Simulation summary

compound	symmetry	functional	mean bond length between the Sn site and its 6 nearest neighbours [Å]
Hf1 S4 Sn1	C2/c	r2SCAN+rVV10	2.570
Sn3TaSe6Te2	P2/m	r2SCAN+rVV10	2.758
O3 Sn1 Sr1	C2/m	r²SCAN	2.092
Ge3SnO8	P2/m	r²SCAN	2.033
S4 Se4 Sn2 Ti1 Zr1	C2/m	r2SCAN+D3(BJ)	2.615
Sn5S3Te2	C2/m	r²SCAN	3.038
Mg4SnZnO6	C2/m	HSE	2.404
Mg2 Se3 Sn2 Te1	Cm	r²SCAN	3.026
Sn5S3Se2	C2/m	r²SCAN	2.948